Computed values

Compound  Symmetry  System  Theory  Remark  Result
cubic double perovskite GaSr₂SbO₆  -  (110) plane strained biaxially by -1%  PET-MAD-S 1.6+D3(BJ) (machine-learned potential)  -  total energy per atom referenced to zero strain 2.806 meV per atom; ⟨σ∥⟩ (tension positive) -3.766 GPa
NbFeSe₄  No. 8  +1% biaxial strain parallel to (100), zero out-of-plane strain  PBE+rVV10L  doubtful: it includes the strain energy of another functional's geometry  total energy per atom referenced to zero strain -3.829 meV per atom
rhombohedral LaGaO3  R-3c  +0.75% biaxial strain in the (0001) plane  MACE-MPA-0 (machine-learned potential)  -  total energy per atom referenced to zero strain 1.489 meV per atom; ⟨σ∥⟩ (tension positive) 2.603 GPa
copper dichloride (CuCl₂)  -  2D slab, biaxially strained in plane by +2%  CHGNet 0.3.0 (machine-learned potential)  -  total energy per atom referenced to zero strain 3.033 meV per atom; average in-plane stress (tensile positive) 0.555 N/m
AuNi₃  No. 166  [11̄00], [112̄0] shear strain component = +2.25%  SevenNet-l3i5 (machine-learned potential)  -  total energy per atom referenced to zero strain 1.237 meV per atom; shear stress 1.340 GPa
Nb₂LiNaO₆  No. 146  (112̄0) plane strained biaxially by -1.5%  PET-OMat-S (machine-learned potential)  -  total energy per atom referenced to zero strain 2.221 meV per atom; ⟨σ∥⟩ (tension positive) -1.911 GPa
zirconium chloride (ZrCl₄)  No. 13  uniaxial strain ε = +2.4% along [100]  PET-MAD-S 1.6+D3(BJ) (machine-learned potential)  -  total energy per atom referenced to zero strain 0.761 meV per atom; uniaxial stress (+ tensile, − compressive) 0.342 GPa
Ti5C2N3  I4/mmm  -0.5% biaxial strain in the (110) plane  GFN1-xTB (tight binding)  -  total energy per atom referenced to zero strain 0.540 meV per atom; ⟨σ∥⟩ (tension positive) -2.297 GPa
Pb₄S₂SeTe  No. 160  (0001) plane strained biaxially by -1%  MACE-MPA-0 (machine-learned potential)  -  total energy per atom referenced to zero strain 1.123 meV per atom; ⟨σ∥⟩ (tension positive) -0.602 GPa
AgTi₂  No. 139  (001) plane strained biaxially by +1%  EAM (force field)  -  total energy per atom referenced to zero strain 1.003 meV per atom; ⟨σ∥⟩ (tension positive) 0.730 GPa
Nb₂TaZrN₄  No. 187  uniaxial strain ε = -3% along [0001]  PET-MAD-S 1.6 (machine-learned potential)  -  total energy per atom referenced to zero strain 16.49 meV per atom; uniaxial stress (+ tensile, − compressive) -16.20 GPa
AlGaSb₂  No. 115  uniaxial strain ε = +2% along [110]  DFT (PBE)  -  total energy per atom referenced to zero strain 2.063 meV per atom; uniaxial stress (+ tensile, − compressive) 1.119 GPa
Mn₂ZnSe₄  No. 227  uniaxial strain ε = +1.5% along [001]  SevenNet-l3i5 (machine-learned potential)  -  total energy per atom referenced to zero strain 0.374 meV per atom; uniaxial stress (+ tensile, − compressive) 0.364 GPa
Zr₄HfN₅  No. 166  (0001) plane strained biaxially by +2%  PET-OMat-S (machine-learned potential)  -  total energy per atom referenced to zero strain 11.43 meV per atom; ⟨σ∥⟩ (tension positive) 7.590 GPa
Al₂ScLaO₆  No. 44  (010) plane strained biaxially by +4.5%  PET-OMat-S+D3(BJ) (machine-learned potential)  -  total energy per atom referenced to zero strain 43.14 meV per atom; ⟨σ∥⟩ (tension positive) 13.87 GPa
silver(I) sulfide (Ag₂S)  No. 63  uniaxial ε_[100] = +3%, ε⊥ = 0  MACE-MPA-0+D3(BJ) (machine-learned potential)  doubtful: it relaxed to a cell whose proportions differ from the given one's by over 8%  total energy per atom referenced to zero strain 5.888 meV per atom; uniaxial stress (+ tensile, − compressive) 3.131 GPa
AlBaBO₃F₂  No. 190  (0001) plane strained biaxially by -0.5%  DFT (PBEsol)  -  total energy per atom referenced to zero strain 0.414 meV per atom; ⟨σ∥⟩ (tension positive) -1.008 GPa
AlGaIn₂O₆  No. 187  [0001], [112̄0] shear strain component = +4.5%  DFT (PBE)  -  total energy per atom referenced to zero strain 7.140 meV per atom; shear stress 4.366 GPa
1T-hafnium(IV) sulfide  -  uniaxial strain ε = -1% along [112̄0]  PET-OMat-S+D3(BJ) (machine-learned potential)  -  total energy per atom referenced to zero strain 0.870 meV per atom; uniaxial stress (+ tensile, − compressive) -1.339 GPa
rock-salt hafnium(III) nitride  -  (001) plane strained biaxially by +1.2%  PET-OMat-S (machine-learned potential)  -  total energy per atom referenced to zero strain 5.847 meV per atom; ⟨σ∥⟩ (tension positive) 6.499 GPa
PdPtSi₂  No. 26  uniaxial strain ε = -0.75% along [010]  MACE-MPA-0 (machine-learned potential)  -  total energy per atom referenced to zero strain 0.412 meV per atom; uniaxial stress (+ tensile, − compressive) -1.168 GPa
MnFe2Ni3  P2/m  -0.75% biaxial strain in the (001) plane  MEAM (force field)  -  total energy per atom referenced to zero strain 1.293 meV per atom; ⟨σ∥⟩ (tension positive) -2.427 GPa
Al₂NP  No. 160  uniaxial strain ε = +2% along [11̄00]  DFT (PBEsol)  -  total energy per atom referenced to zero strain 2.140 meV per atom; uniaxial stress (+ tensile, − compressive) 2.656 GPa
AgLiF₂  No. 166  uniaxial strain ε = -1% along [11̄00]  RPBE  -  total energy per atom referenced to zero strain 0.067 meV per atom; uniaxial stress (+ tensile, − compressive) -0.553 GPa